antipolar orthorhombic (Pbca) Hf0.75Zr0.25O2 with Sc on 6.25% of the cation sites and compensating vacancies on 1.56% of the O sites, stress-free, one quasi-random Hf23Zr7Sc2O63 cell by HSE06 on r²SCAN+rVV10 geometries (remark: not checked against measurements) -> energy relative to the polar Pca21 phase -9.7 meV per formula unit
tantalum- and nitrogen-doped Hf<sub>0.5</sub>Zr<sub>0.5</sub>O<sub>2</sub> in the nonpolar Pbcn o-phase (12.5% of cation sites and 6.25% of anion sites, respectively), unstressed, disorder represented by a single Hf<sub>14</sub>Zr<sub>14</sub>Ta<sub>4</sub>O<sub>60</sub>N<sub>4</sub> quasirandom cell by r²SCAN (remark: not checked against measurements) -> energy relative to the polar Pca21 phase 30.0 meV per formula unit
Al,W:HfO<sub>2</sub>, orthorhombic Pbcn, 6.25% Al + 3.12% W on cation sites, unstressed, disorder represented by a single Hf<sub>29</sub>Al<sub>2</sub>WO<sub>64</sub> quasirandom cell by r²SCAN+rVV10 (remark: not checked against measurements) -> energy relative to the polar Pca21 phase 25.2 meV per formula unit
antipolar Pbca-HfO<sub>2</sub> with 6.25% of the host cations replaced by yttrium and 6.25% by vanadium, unstressed, disorder represented by a single Hf<sub>28</sub>Y<sub>2</sub>V<sub>2</sub>O<sub>64</sub> quasirandom cell by r²SCAN (remark: not checked against measurements) -> energy relative to the polar Pca21 phase 2.7 meV per formula unit
antipolar orthorhombic (Pbca) ZrO2 with N on 1.56% of the anion sites and H on 1.56% of the anion sites, stress-free, Zr32O62NH cell by LDA (remark: not checked against measurements) -> energy relative to the polar Pca21 phase -11.9 meV per formula unit
antipolar orthorhombic Hf<sub>0.5</sub>Zr<sub>0.5</sub>O<sub>2</sub> (space group Pbca) in which aluminum and scandium substitute for 3.12% and 3.12% of the cations, respectively, and 1.56% of the oxygen sites are left empty to compensate, unstressed, disorder represented by a single Hf<sub>15</sub>Zr<sub>15</sub>AlScO<sub>63</sub> quasirandom cell by HSE06 on r²SCAN+rVV10 geometries (remark: not checked against measurements) -> energy relative to the polar Pca21 phase -3.4 meV per formula unit
HfO<sub>2</sub> in the tetragonal P42/nmc phase with 6.25% magnesium and 6.25% tungsten substitution on the cation sublattice, unstressed, disorder represented by a single Hf<sub>28</sub>Mg<sub>2</sub>W<sub>2</sub>O<sub>64</sub> quasirandom cell by LDA (remark: the same calculation in r2SCAN+rVV10 missed its lab check; the tetragonal cell is distorted, and is tetragonal only on average) -> energy relative to the polar Pca21 phase 42.0 meV per formula unit
scandium- and chlorine-doped ZrO<sub>2</sub> in the nonpolar Pbcn o-phase (3.12% of cation sites and 1.56% of anion sites, respectively), unstressed, disorder represented by a single Zr<sub>31</sub>ScO<sub>63</sub>Cl quasirandom cell by HSE06 on r²SCAN+rVV10 geometries (remark: not checked against measurements) -> energy relative to the polar Pca21 phase 39.8 meV per formula unit
monoclinic (P21/c) HfO<sub>2</sub> where La occupies 6.25% of the cation sites and H occupies 3.12% of the anion sites, unstressed, disorder represented by a single Hf<sub>30</sub>La<sub>2</sub>O<sub>62</sub>H<sub>2</sub> quasirandom cell by r²SCAN+rVV10 (remark: not checked against measurements) -> energy relative to the polar Pca21 phase -15.1 meV per formula unit
P21/c monoclinic phase of HfO<sub>2</sub> with Ga dopants on 9.38% of cation sites and V co-dopants on 9.38%, unstressed, disorder represented by a single Hf<sub>26</sub>Ga<sub>3</sub>V<sub>3</sub>O<sub>64</sub> quasirandom cell by r²SCAN (remark: not checked against measurements) -> energy relative to the polar Pca21 phase -52.2 meV per formula unit
Tb-doped antipolar orthorhombic Pbca HfO<sub>2</sub> with 12.5% Tb on the cation sites and 3.12% charge-compensating O vacancies on the O sites, unstressed, disorder represented by a single Hf<sub>28</sub>Tb<sub>4</sub>O<sub>62</sub> quasirandom cell by GGA-PBEsol (remark: not checked against measurements) -> energy relative to the polar Pca21 phase -2.4 meV per formula unit
antipolar Pbca-Hf<sub>0.5</sub>Zr<sub>0.5</sub>O<sub>2</sub> with 3.12% of the host cations replaced by silicon and 3.12% by cerium, unstressed, disorder represented by a single Hf<sub>15</sub>Zr<sub>15</sub>SiCeO<sub>64</sub> quasirandom cell by GGA-PBEsol (remark: not checked against measurements) -> energy relative to the polar Pca21 phase 4.7 meV per formula unit